Crystal	Case	Method	Remark	Result
clean ZrN(100) surface after uptake of 7.2 Cl atoms/nm²	0.84 nm² cell	r2SCAN+rVV10	from a provisional projection	initial-state average ICOHP of the back bonds to N left unbroken, for surface Zr that gains 1 added Cl neighbors -3.68 eV; mean ICOHP of the intact Zr–N back bonds after modification, for surface Zr bonded to 1 added Cl -3.32 eV
clean NbN(100) surface after uptake of 7.7 H atoms/nm²	0.78 nm² cell	r2SCAN+rVV10	a rebuilt layer, which a real surface needn't reach; from a provisional projection	initial-state average ICOHP of the back bonds to N left unbroken, for surface Nb that gains 1 added H neighbors -3.62 eV; mean ICOHP of the intact Nb–N back bonds after modification, for surface Nb bonded to 1 added H -3.58 eV